First-principles data

Ir-Al compound IrAl [Pm-3m], vacancy-mediated Pt diffusion, occupying the Al lattice site, associated with a missing Al atom; PBEsol on r²SCAN geometries (remark: the same calculation in r2SCAN missed its lab check; may not be converged with the cell's size; an upper bound); activation energy of diffusion at a fixed vacancy concentration 2.84 eV
VN (vanadium nitride) [P-6m2], vacancy-mediated Mo diffusion, occupying the V lattice site, associated with a missing V atom; optB86b-vdW on r²SCAN geometries (remark: the same calculation in r2SCAN missed its lab check); activation energy of diffusion at a fixed vacancy concentration 2.61 eV
Al-Sc compound Al<sub>3</sub>Sc [Pm-3m], vacancy-mediated Ca diffusion, occupying the Al lattice site, associated with a missing Al atom; PBEsol on r²SCAN geometries (remark: the same calculation in r2SCAN missed its lab check); activation energy of diffusion at a fixed vacancy concentration 0.89 eV
NbN (niobium nitride) [P-6m2], vacancy-mediated Ge diffusion, occupying the N lattice site, associated with a missing N atom; r²SCAN (remark: this method missed its lab check; a structure wasn't relaxed in its final electronic state); activation energy of diffusion at a fixed vacancy concentration 3.66 eV
Cu-Al compound CuAl<sub>2</sub> [I4/mcm], vacancy-mediated Sc diffusion, occupying the Al lattice site, associated with a missing Al atom; PBEsol on r²SCAN geometries (remark: the same calculation in r2SCAN missed its lab check; an upper bound); activation energy of diffusion at a fixed vacancy concentration 0.51 eV
NbC (niobium carbide) [Fm-3m], vacancy-mediated Ge diffusion, occupying the C lattice site, associated with a missing C atom; RPBE on r²SCAN geometries (remark: the same calculation in r2SCAN missed its lab check; the ideal crystal is unstable in this method); activation energy of diffusion at a fixed vacancy concentration 3.05 eV
V2AlC [P63/mmc], Ti migration by the vacancy mechanism, on Al's site, paired with a vacancy of Al; RPBE on r²SCAN geometries (remark: the same calculation in r2SCAN missed its lab check); activation energy of diffusion at a fixed vacancy concentration 1.01 eV
Mo<sub>3</sub>Si (molybdenum silicide) [Pm-3n], vacancy-mediated Sb diffusion, occupying the Mo lattice site, associated with a missing Mo atom; PBEsol on r²SCAN geometries (remark: the same calculation in r2SCAN missed its lab check; an upper bound); activation energy of diffusion at a fixed vacancy concentration 1.44 eV
Pt-Al compound PtAl<sub>2</sub> [Fm-3m], vacancy-mediated Ti diffusion, occupying the Al lattice site, associated with a missing Al atom; r²SCAN (remark: this method missed its lab check); activation energy of diffusion at a fixed vacancy concentration 1.05 eV
Ta<sub>2</sub>C (tantalum carbide) [P-3m1], vacancy-mediated Ge diffusion, occupying the Ta lattice site, associated with a missing Ta atom; RPBE on r²SCAN geometries (remark: the same calculation in r2SCAN missed its lab check); activation energy of diffusion at a fixed vacancy concentration 2.78 eV
ZrC (zirconium carbide) [Fm-3m], vacancy-mediated In diffusion, occupying the C lattice site, associated with a missing C atom; PBEsol on r²SCAN geometries (remark: the same calculation in r2SCAN missed its lab check); activation energy of diffusion at a fixed vacancy concentration 3.28 eV
HfB<sub>2</sub> (hafnium boride) [P6/mmm], vacancy-mediated Pt diffusion, occupying the Hf lattice site, associated with a missing Hf atom; optB86b-vdW on r²SCAN geometries (remark: the same calculation in r2SCAN missed its lab check; may not be converged with the cell's size; an upper bound); activation energy of diffusion at a fixed vacancy concentration 4.31 eV
NbSi<sub>2</sub> (niobium silicide) [P6<sub>2</sub>22], vacancy-mediated Cr diffusion, occupying the Nb lattice site, associated with a missing Nb atom; optB86b-vdW on r²SCAN geometries (remark: the same calculation in r2SCAN missed its lab check; an upper bound); activation energy of diffusion at a fixed vacancy concentration 4.49 eV
RuAl [Pm-3m], Sc migration by the vacancy mechanism, on Al's site, paired with a vacancy of Al; optB86b-vdW on r²SCAN geometries (remark: the same calculation in r2SCAN missed its lab check; a structure wasn't relaxed in its final electronic state; an upper bound; the vacancy wasn't relaxed in its final electronic state); activation energy of diffusion at a fixed vacancy concentration 2.99 eV
TaN [P-6m2], Os migration by the vacancy mechanism, on N's site, paired with a vacancy of N; optB86b-vdW on r²SCAN geometries (remark: the same calculation in r2SCAN missed its lab check; may not be converged with the cell's size); activation energy of diffusion at a fixed vacancy concentration 1.39 eV
Au-Al compound AuAl<sub>2</sub> [Fm-3m], vacancy-mediated Sn diffusion, occupying the Al lattice site, associated with a missing Al atom; RPBE on r²SCAN geometries (remark: the same calculation in r2SCAN missed its lab check); activation energy of diffusion at a fixed vacancy concentration 0.53 eV